## NH₂ on a TiN(111) slab whose next N layer is fully exchanged for O, molecular adsorption, coverage 1.08 nm⁻²
RPBE results
remark: an idealized termination; a bond of the surface opens
shortest bond from adsorbate N to surface Ti: 1.90 Å